compound	space group	case	method	remark	result
sapphire (Al2O3)	-	C_O–Cu_i, charge 0, spin 1/2, about C1 symmetry, nucleus: O with 4 Al at 1.92 to 2.07 Å and 1 Cu at 2.05 Å, 2.05 Å from the atom with the most spin	HSE06	-	isotropic ¹⁷O hyperfine coupling a -36.9 MHz; axial ¹⁷O hyperfine coupling b (A∥ = a + 2b) -7.49 MHz; quadrupole coupling eQVzz/h of ¹⁷O 1.80 MHz; field-gradient asymmetry η 0.40; net spin on the atom (in its Voronoi cell) 0.041 electrons; net s spin on the atom (in its PAW sphere) 0.004 electrons
tetragonal HfSiO4	I4_1/amd	La_Hf–P_Si, charge +1, spin 1/2, about C2v symmetry, nucleus: O with 1 Si at 1.62 Å, 1 Hf at 2.15 Å and 1 La at 2.43 Å, with the most spin, mean of 2 alike	DD-PBE0 on HSE06 geometries	-	isotropic ¹⁷O hyperfine coupling a -13.7 MHz; axial ¹⁷O hyperfine coupling b (A∥ = a + 2b) -29.8 MHz; quadrupole coupling eQVzz/h of ¹⁷O 4.14 MHz; net spin on the atom (in its Voronoi cell) 0.176 electrons
orthorhombic Si2N2O	Cmc2_1	Ni_Si, charge -1, spin 3/2, about C1 symmetry, nucleus: O with 2 Si at 1.62 to 1.63 Å, 4.33 Å from the atom with the most spin	HSE06	-	isotropic ¹⁷O hyperfine coupling a -0.81 MHz; axial ¹⁷O hyperfine coupling b (A∥ = a + 2b) -0.44 MHz; quadrupole coupling eQVzz/h of ¹⁷O -5.18 MHz; field-gradient asymmetry η 0.07; net spin on the atom (in its Voronoi cell) 0.007 electrons; net p spin on the atom (in its PAW sphere) 0.005 electrons
m-ZrO2	-	Mg_Zr–Ta_Zr, charge -2, spin 1/2, about C1 symmetry, nucleus: O with 3 Zr at 2.13 to 2.27 Å and 1 Ta at 2.19 Å, 2.19 Å from the atom with the most spin	DD-PBE0 on HSE06 geometries	-	isotropic ¹⁷O hyperfine coupling a 0.63 MHz; axial ¹⁷O hyperfine coupling b (A∥ = a + 2b) -3.81 MHz; quadrupole coupling eQVzz/h of ¹⁷O -1.06 MHz; net spin on the atom (in its Voronoi cell) 0.040 electrons
monoclinic HfO2	P2_1/c	S_O–Ti_Hf, charge -1, spin 1/2, on the O site with 3 Hf at a mean 2.08 Å, about C1 symmetry, nucleus: O with 1 Ti at 2.12 Å and 3 Hf at 2.14 to 2.25 Å, 2.12 Å from the atom with the most spin	r²SCAN on HSE06 geometries	in a test radical the isotropic part was over 25% off the all-electron value	isotropic ¹⁷O hyperfine coupling a -0.63 MHz; axial ¹⁷O hyperfine coupling b (A∥ = a + 2b) -2.02 MHz
wurtzite ZnO	P63mc	Mn on Zn's site, charge 0, spin 5/2, about C3v symmetry, nucleus: O with 3 Zn at 1.96 to 1.97 Å and 1 Mn at 2.04 Å, 2.04 Å from the atom with the most spin	HSE06	-	isotropic ¹⁷O hyperfine coupling a -6.63 MHz; axial ¹⁷O hyperfine coupling b (A∥ = a + 2b) -0.62 MHz; quadrupole coupling eQVzz/h of ¹⁷O 1.45 MHz; field-gradient asymmetry η 0.00; net spin on the atom (in its Voronoi cell) 0.075 electrons; net s spin on the atom (in its PAW sphere) 0.004 electrons
beta-Ga2O3	-	Mo_Ga, charge +2, spin 1/2, on the Ga site with 6 O at a mean 2.00 Å, about Cs symmetry, nucleus: O with 1 Mo at 1.91 Å and 2 Ga at 1.93 Å, 1.91 Å from the atom with the most spin	DD-PBE0 on HSE06 geometries	-	isotropic ¹⁷O hyperfine coupling a 3.40 MHz; axial ¹⁷O hyperfine coupling b (A∥ = a + 2b) 1.94 MHz; quadrupole coupling eQVzz/h of ¹⁷O 3.82 MHz; net spin on the atom (in its Voronoi cell) -0.012 electrons
ordered Hf0.5Zr0.5O2	Pc	S_O, polar orthorhombic phase, Hf and Zr in alternate (001) planes, charge +1, spin 1/2, on the O site with 2 Hf and 1 Zr at a mean 2.11 Å, about C1 symmetry, nucleus: O with 2 Hf at 2.15 to 2.25 Å and 2 Zr at 2.18 to 2.23 Å, 2.88 Å from the atom with the most spin	DD-PBE0 on HSE06 geometries	this charge is never the stable one	isotropic ¹⁷O hyperfine coupling a -6.50 MHz; axial ¹⁷O hyperfine coupling b (A∥ = a + 2b) -3.42 MHz; quadrupole coupling eQVzz/h of ¹⁷O -1.61 MHz; net spin on the atom (in its Voronoi cell) 0.020 electrons
hexagonal La2O3	-	F_O–Zr_La, charge +1, spin 1/2, on the O site with 6 La at a mean 2.73 Å, about C1 symmetry, nucleus: O with 1 Zr at 2.16 Å and 3 La at 2.49 to 2.64 Å, 2.16 Å from the atom with the most spin	r²SCAN on HSE06 geometries	in a test radical the isotropic part was over 25% off the all-electron value	isotropic ¹⁷O hyperfine coupling a -14.2 MHz; axial ¹⁷O hyperfine coupling b (A∥ = a + 2b) -1.72 MHz
MgO	Fm-3m	Li on Mg's site, charge 0, spin 1/2, about C4v symmetry, nucleus: O with 6 Mg at 2.08 to 2.14 Å, 2.94 Å from the atom with the most spin, mean of 4 alike	HSE06	HSE06, which gave the structure, may spread the hole too far	isotropic ¹⁷O hyperfine coupling a -2.17 MHz; axial ¹⁷O hyperfine coupling b (A∥ = a + 2b) -6.07 MHz; quadrupole coupling eQVzz/h of ¹⁷O -0.83 MHz; field-gradient asymmetry η 0.44; net spin on the atom (in its Voronoi cell) 0.034 electrons; net s spin on the atom (in its PAW sphere) 0.001 electrons
anatase TiO2	I4_1/amd	substitutional vanadium on the Ti site, charge +2, spin 1/2, about C1 symmetry, nucleus: O with 2 Ti at 2.07 to 2.23 Å and 1 V at 2.09 Å, with the most spin	PBEsol on HSE06 geometries	a lower, rearranged state exists	isotropic ¹⁷O hyperfine coupling a -26.4 MHz; axial ¹⁷O hyperfine coupling b (A∥ = a + 2b) -99.5 MHz; quadrupole coupling eQVzz/h of ¹⁷O -9.89 MHz; net spin on the atom (in its Voronoi cell) 0.690 electrons
rutile GeO2	P42/mnm	Ga on Ge's site next to a vacancy of O, charge 0, spin 1/2, about Cs symmetry, nucleus: O with 3 Ge at 1.86 to 1.91 Å, 1.91 Å from the atom with the most spin	HSE06	this charge is never the stable one	isotropic ¹⁷O hyperfine coupling a -52.7 MHz; axial ¹⁷O hyperfine coupling b (A∥ = a + 2b) -7.88 MHz; quadrupole coupling eQVzz/h of ¹⁷O 8.04 MHz; field-gradient asymmetry η 0.12; net spin on the atom (in its Voronoi cell) 0.051 electrons; net s spin on the atom (in its PAW sphere) 0.006 electrons